tetragonal yttrium chromate(V) (I4<sub>1</sub>/a), substitutional lanthanum on the yttrium site, sublattice concentration 1/4 / PBE / lattice parameter a: 5.083 angstrom / lattice parameter c: 11.51 angstrom / avg. dopant–NN distance (8 neighbors): 2.492 angstrom / per-atom volume change ΔV/V<sub>0</sub>: 3.354 %